Computed values

PBE predicts that Hg<sub>3</sub>CuS<sub>4</sub> (space group Pmm2) (under biaxial strain of -1% in the (010) plane) has a density of states within about 0.2 eV of the Fermi energy of 0.390 states/eV per atom. LDA gives Al<sub>4</sub>Ni<sub>2</sub>NbTa (space group Cm) a density of states within about 0.2 eV of the Fermi energy of 0.748 states/eV per atom. revPBE predicts that W<sub>3</sub>Ta (space group Pm-3n) (remark: doubtful) has a density of states within about 0.2 eV of the Fermi energy of 0.706 states/eV per atom. WC gives YSi2 (space group P6/mmm) a density of states within about 0.2 eV of the Fermi energy of 0.580 states/eV per atom and a Fermi velocity averaged over the Fermi surface of 6.996 10⁵ m/s. PBEsol gives calcite-type TiBO<sub>3</sub> (space group R-3c) a density of states within about 0.2 eV of the Fermi energy of 0.631 states/eV per atom, a spin polarization near E<sub>F</sub> of 99.99 % and a maximum atom-resolved spin moment of 0.902 Bohr magnetons. PBE predicts that GaN (space group P-6m2) has a density of states within about 0.2 eV of the Fermi energy of 0.270 states/eV per atom, a Fermi velocity averaged over the Fermi surface of 4.953 10⁵ m/s and an energy difference ΔE with respect to the wurtzite phase of 948.7 meV/atom. PBE gives MnRuO<sub>4</sub> (space group Cmmm) (remark: doubtful) a density of states within about 0.2 eV of the Fermi energy of 0.430 states/eV per atom, a spin polarization near E<sub>F</sub> of 38.99 % and a maximum atom-resolved spin moment of 2.380 Bohr magnetons. PBE gives WMo (space group Ama2) (remark: doubtful) a density of states within about 0.2 eV of the Fermi energy of 0.429 states/eV per atom.